Computed values

formula, space group, system, functional, remark, E_f [eV]
Sn₄S₅TeSe₂, Cm, "Se_S× center (site 3 of 4), 24-atom simulation cell, with respect to the elemental phases", DFT (PBEsol), -, 0.2
Ta₃B₄, Immm, "v_Ta× center (7-fold site), 35-atom supercell, B-rich conditions", MS2, doubtful: it includes the strain energy of another functional's geometry, 1.5